Computed values

[the Bethe-Salpeter equation (on r2SCAN's bands)] tetragonal Hf8 O32 Si7 Ti1 (I4̄2m, No. 121), gap: G0W0: Eb^BSE (lowest singlet exciton) = 1.328 eV, exciton singlet–triplet splitting = 236.3 meV